Computed values

Compound & Symmetry & Case & Functional & Result \\
\hline
AgCdZnTe3 & C2/m & (001) surface & r2SCAN+rVV10 & surface energy σ 0.26 J/m^2 \\
hexagonal Pd₂Ge & P6̄2m & (303̄2) surface plane & r2SCAN & WF 4.65 eV \\